vdW-DF3-opt1 run on Zr2NiCu (P21/m), (001) surface, 11.9 Å film finished: density of states within about 0.2 eV of the Fermi level = 1.052 states/eV per atom
PBEsol+DMFT run on Al9PtMo2 (R3, no. 146), Zn substituting for Al (site 3 of 5), substitution level 1/36 finished: largest lasting moment of a d shell in the paramagnet = 0.220 μB, largest instantaneous moment of a d shell = 1.773 μB
r²SCAN run on (10-10) NiMg surface (P6_3/mmc, no. 194), thickness t = 12.9 Å finished: computed band gap = 0.00 eV
r²SCAN run on AgPbTeF (P4/nmm) finished: computed band gap = 1.23 eV
HSE run on In3Al2Sb5 (R3m), (11-20) surface, 4.5 Å film finished: computed smallest direct gap = 1.945 eV
r²SCAN run on MoTi5Si4 (P4/m, no. 83) finished: density = 4.981 g/cm³, mean distance to the nearest neighbour = 2.484 Å, lattice constant a = 6.592 Å, lattice constant c = 3.434 Å, mean distance from Ti to its 4 nearest neighbours = 2.581 Å
GGA-PBEsol run on full-Heusler Co2MnGe, Zn substituting for Mn, substitution level 1/8 finished: density of states within about 0.4 eV of the Fermi level = 0.461 states/eV per atom, spin polarisation near the Fermi level = 49.61 %, net spin moment of the cell = 35.04 μB, largest spin moment on one atom = 2.893 μB
MACE-MPA-0 (machine-learned potential) run on IrBaGeO6 (P312, no. 149) (remark: not the ground state) finished: formation energy = -1.71 eV/atom